Within an optimally tuned hybrid (PBE-based, with a spin-orbit correction), Ag2SiO3 [P212121] is found to have an offset of the lowest direct gap above the band gap, calculated with the optimally tuned hybrid of 0.00 eV.
Ba₃Sc₄O₉ [R-3m] was studied in DD-r2SCANH with spin-orbit coupling, where its bandgap difference (lowest direct − fundamental, DD-r2SCANH) equals 0.29 eV.